Calculated properties

| compound | symmetry | functional | S-site bond length averaged over the 2 nearest neighbours [Å] |
|---|---|---|---|
| HfZrS<sub>4</sub> | P2<sub>1</sub>/m, monoclinic | PBE | 2.594 |
| Ba<sub>2</sub>BiPbS<sub>6</sub> | C2/m, monoclinic | PBE | 2.699 |